Calculated properties

Crystal; Space group; Method; Result
intermetallic Ru₅Ni; Cmmm; PBEsol; "density 12.08 g/cm³; average nearest-neighbor distance ⟨dNN⟩ 2.617 Å; lattice constant a 3.724 Å; cell length b 11.17 Å; c-axis length 3.729 Å; average of the 12 shortest interatomic distances from the Ru site 2.634 Å"
GeSi₂C₂; R3m; r²SCAN+rVV10; "density 3.878 g/cm³; average nearest-neighbor distance ⟨dNN⟩ 1.898 Å; lattice constant a 3.084 Å; c-axis length 47.66 Å; average distance from the Ge site to the atoms in its nearest-neighbour shell 1.955 Å"